{"compound": "an isolated pair of neutral Tl and Pb atoms", "system": "lowest electronic state found, the interaction energy over the bare nuclei's repulsion", "method": "scalar-relativistic r²SCAN", "remark": "not checked against measurements; lacks spin-orbit coupling, which matters here", "screening function at an interatomic distance of 2 Å": 0.000104, "screening function at an interatomic distance of 2.2 Å": 2.7e-05, "screening function at an interatomic distance of 2.4 Å": -1.96e-05, "screening function at an interatomic distance of 2.6 Å": -4.46e-05}